DFT results

alpha-cristobalite SiO2 (101) surface carrying 4.9 × 10¹⁴ single silanols/cm², band of the bend of CH bonded to two C and Hf (the 4th highest in wavenumber of 5 such; 2 modes per cell) at the reacting site before the step O-Hf(C5H5)(OH)2* + H2O → O-Hf(OH)3* + CpH (earlier: HfCp(NMe2)3 binds at O-H and loses NMe2 as HNMe2, then H2O replaces the grafted group's NMe2 with OH, releasing HNMe2 (twice)), lateral cell size 1.6 nm² / r2SCAN+rVV10 (remark: such values missed their lab check in r2SCAN+rVV10) / lowest harmonic normal-mode frequency within the band: 907 cm⁻¹ / harmonic wave number of the uppermost mode in the band: 921 cm⁻¹